Computed values

Compound; Case; Functional; Remark; E_a relative to separately adsorbed reactants [eV]
reaction Rh(MeCp)(chd)* + O* → Rh(chd)* + cyclo[C(CH3)(O)CHCHCHCH]* on Rh(111); chd: 1,3-cyclohexadiene; rev-vdW-DF2; "this method missed its lab check; the path may rise further; only an estimate, as no saddle converged"; 0.26